Simulation summary

* reaction [Cu(C5H7O2)(H2O)4]⁺ ⇌ [Cu(C5H7O2)(OH)(H2O)2] + H2O + H⁺ in aqueous solution, ligand, in any protonation state: acetylacetonate: ωB97M-V/C-PCM//B3LYP-D4 with no outer waters and a literature proton hydration energy (remark: the same calculation in ωB97M-V/SMD missed its lab check) acid dissociation constant (pKa) at 25 °C 8.0
* aqueous-phase conversion of [Ru(OH)2(H2O)4]⁺ to [Ru(OH)3(H2O)3] with release of H⁺: r2SCAN-D4/SMD//B3LYP-D4 with 12 explicit outer waters (remark: the same calculation in ωB97M-V/SMD missed its lab check; the method's mean absolute error on like measurements is 2.6 log units) acid dissociation constant (pKa) at 25 °C 6.6
* reaction [VO(OH)(H2O)4]⁺ ⇌ [VO(OH)2(H2O)2] + H2O + H⁺ in aqueous solution: ωB97M-V/SMD//B3LYP-D4 with 12 explicit outer waters (remark: this method missed its lab check; the method's mean absolute error on like measurements is 1.6 log units) acid dissociation constant (pKa) at 25 °C 4.7, ΔG°_rxn(25 °C) 27.1 kJ mol⁻¹
* loss of H⁺ and H2O from [Cu(C3H4N2)(H2O)5]²⁺ to give [Cu(C3H4N2)(OH)(H2O)3]⁺ in aqueous solution, ligand, in any protonation state: pyrazole: ωB97M-V/C-PCM//B3LYP-D4 with no outer waters and a literature proton hydration energy (remark: the same calculation in ωB97M-V/SMD missed its lab check) acid dissociation constant (pKa) at 25 °C 3.7
* reaction [In(C6H5N3)(H2O)5]³⁺ ⇌ [In(C6H4N3)(H2O)5]²⁺ + H⁺ in aqueous solution, ligand, in any protonation state: benzotriazole: ωB97M-V/SMD//B3LYP-D4 with 12 explicit outer waters (remark: this method missed its lab check; the method's mean absolute error on like measurements is 1.6 log units) acid dissociation constant (pKa) at 25 °C 4.1, ΔG°_rxn(25 °C) 23.6 kJ mol⁻¹
* deprotonation of aqueous [CeF3(H2O)3] to give [CeF3(OH)]⁻, 2 H2O and H⁺: ωB97M-V/C-PCM//B3LYP-D4 with no outer waters and a literature proton hydration energy (remark: the same calculation in ωB97M-V/SMD missed its lab check) acid dissociation constant (pKa) at 25 °C 15.5
* aqueous equilibrium C10H18N2O8²⁺ ⇌ C10H17N2O8⁺ + H⁺, ligand, in any protonation state: ethylenediaminetetraacetate: LC-ωPBE-D3(BJ)/SMD//B3LYP-D4 with no outer waters and a literature proton hydration energy (remark: the same calculation in ωB97M-V/SMD missed its lab check; the method's mean absolute error on like measurements is 3.8 log units) acid dissociation constant (pKa) at 25 °C -2.4
* acid ionization [Fe(C6H5O7)(H2O)3](aq) ⇌ H⁺(aq) + [Fe(C6H5O7)(OH)(H2O)2]⁻(aq), ligand, in any protonation state: citrate: ωB97M-V/SMD//B3LYP-D4 with 12 explicit outer waters (remark: this method missed its lab check; the method's mean absolute error on like measurements is 1.6 log units) acid dissociation constant (pKa) at 25 °C 3.1, ΔG°_rxn(25 °C) 17.9 kJ mol⁻¹
* acid ionization [WO(C6H6O7)(OH)2](aq) ⇌ H⁺(aq) + [WO2(C6H6O7)(OH)]⁻(aq), ligand, in any protonation state: citrate: ωB97M-V/SMD//B3LYP-D4 with 12 explicit outer waters (remark: this method missed its lab check; the method's mean absolute error on like measurements is 1.6 log units) acid dissociation constant (pKa) at 25 °C 0.0, ΔG°_rxn(25 °C) -0.3 kJ mol⁻¹
* solution-phase equilibrium [WO2(C2H3O2)(OH)2(H2O)]⁻ ⇄ [WO2(C2H3O2)(OH)3]²⁻ + H⁺ (solvent: water), ligand, in any protonation state: acetate: ωB97M-V/C-PCM//B3LYP-D4 with no outer waters and a literature proton hydration energy (remark: the same calculation in ωB97M-V/SMD missed its lab check) acid dissociation constant (pKa) at 25 °C 13.2
* reaction [In(C3H4N2)(H2O)5]³⁺ ⇌ [In(C3H4N2)(OH)(H2O)4]²⁺ + H⁺ in aqueous solution, ligand, in any protonation state: pyrazole: ωB97M-V/C-PCM//B3LYP-D4 with no outer waters and a literature proton hydration energy (remark: the same calculation in ωB97M-V/SMD missed its lab check; a structure keeps a stray imaginary mode) acid dissociation constant (pKa) at 25 °C -8.6
* loss of H⁺ from [Pt(NH3)(H2O)3]²⁺ to form [Pt(NH3)(OH)(H2O)2]⁺ in aqueous solution: r2SCAN-D4/SMD//B3LYP-D4 with no outer waters and a literature proton hydration energy (remark: the same calculation in ωB97M-V/SMD missed its lab check; the method's mean absolute error on like measurements is 4.0 log units) acid dissociation constant (pKa) at 25 °C -1.7
* loss of H⁺ and H2O from [Fe(NH3)2(H2O)4]²⁺ to give [Fe(NH3)2(OH)(H2O)2]⁺ in aqueous solution: PBE0-D3(BJ)/SMD//B3LYP-D4 with no outer waters and a literature proton hydration energy (remark: the same calculation in ωB97M-V/SMD missed its lab check; the method's mean absolute error on like measurements is 4.1 log units) acid dissociation constant (pKa) at 25 °C 9.2
* reaction [Rh(H2O)6]³⁺ ⇌ [Rh(OH)(H2O)5]²⁺ + H⁺ in aqueous solution: LC-ωPBE-D3(BJ)/SMD//B3LYP-D4 with no outer waters and a literature proton hydration energy (remark: the same calculation in ωB97M-V/SMD missed its lab check; the method's mean absolute error on like measurements is 4.1 log units) acid dissociation constant (pKa) at 25 °C -2.3
* acid ionization [Hf(HPO4)(OH)2(H2O)3](aq) ⇌ H⁺(aq) + [Hf(HPO4)(OH)3(H2O)2]⁻(aq), ligand, in any protonation state: phosphate: ωB97M-V/C-PCM//B3LYP-D4 with no outer waters and a literature proton hydration energy (remark: the same calculation in ωB97M-V/SMD missed its lab check) acid dissociation constant (pKa) at 25 °C -0.3
* loss of H⁺ from [Ta(OH)3(H2O)3]²⁺ to form [Ta(OH)4(H2O)2]⁺ in aqueous solution: DLPNO-CCSD(T)/CBS//B3LYP-D4 plus ωB97M-V/SMD solvation with no outer waters and a literature proton hydration energy (remark: the same calculation in ωB97M-V/SMD missed its lab check; the method's mean absolute error on like measurements is 4.4 log units) acid dissociation constant (pKa) at 25 °C -7.6